methylated a-SiO$_2$ slab modeling SiOCH, bearing 2.8 Si-CH$_3$ groups and 1.4 OH groups per nm², 3-hexyne adsorbed, 1.45 nm² supercell, gas pressure 10 Pa by transition-state theory on HSE06-D3(BJ)//r2SCAN+rVV10 (remark: not checked against measurements; one patch of a glass that a learned potential made; the slab may have a lower form) => log₁₀ of the equilibrium fractional surface coverage of the undissociated molecule at 250 °C, reactions excluded -5.1